Computed values

Q: What does r2SCAN+D3(BJ) give for HRbS (#63) (at 3 GPa, starting from the Cmcm structure)?
A: The lowest optical phonon at the zone centre (negative if imaginary) is 52.82 cm⁻¹, the mean electronic relative permittivity is 3.134 and the long-wavelength refractive index (mean over directions) is 1.770.

Task: estimate the GFN1-xTB (tight binding) result for ordered Si0.5Ge0.5 (#156) (at 3 GPa).
Answer: lowest optical phonon at the zone centre (negative if imaginary) 47.13 cm⁻¹

Task: estimate the PET-MAD-S 1.6 (machine-learned potential) result for AsGa2InN2 (#156).
Answer: lowest optical phonon at the zone centre (negative if imaginary) 73.53 cm⁻¹

Task: estimate the GGA-PBEsol result for IrSrZn2 (#160).
Answer: lowest optical phonon at the zone centre (negative if imaginary) 66.04 cm⁻¹, resistivity from phonons at 300 K (in the basal plane) 24.04 μΩ cm, resistivity from phonons at 300 K (along c) 74.32 μΩ cm, electron-phonon coupling constant λ 0.449 and electrons' mean free path at 300 K 6.780 nm

Task: estimate the GGA-PBEsol result for CuS2Sn (#53).
Answer: lowest optical phonon at the zone centre (negative if imaginary) -89.27 cm⁻¹

Task: estimate the r²SCAN result for cubic AlSb ((110)-plane biaxial strain: +1.5%, cell clamped out of plane).
Answer: lowest optical phonon at the zone centre (negative if imaginary) 301.2 cm⁻¹, mean electronic relative permittivity 10.43 and long-wavelength refractive index (mean over directions) 3.229
In the lab, unstrained AlSb (F-43m) shows a refractive index of 3.4 (approximate). In the lab, unstrained AlSb (zincblende, F-43m) shows an electronic permittivity of 10.24 (from refractive index).

Q: What does GGA-PBEsol give for Hg6SSe2Te3 (#6)?
A: The lowest optical phonon at the zone centre (negative if imaginary) is 14.08 cm⁻¹.

Task: estimate the PET-OMAD-S (machine-learned potential) result for Si8TiW3 (#123).
Answer: lowest optical phonon at the zone centre (negative if imaginary) 81.95 cm⁻¹